formula & case & functional & remark & ε(+2/+1) − E$_{VBM}$, a-Al$_2$O$_3$ [eV] \\
\hline
near-interface oxygen vacancy in a-Al$_2$O$_3$/a-SiO$_2$ & depth in a-SiO$_2$ = 0.5 Å, relative to interface 1 & TASK & one site in one model; a metastable level in HSE06; a lower state of another sort isn't counted; the same calculation in HSE06 missed its lab check & 1.70 \\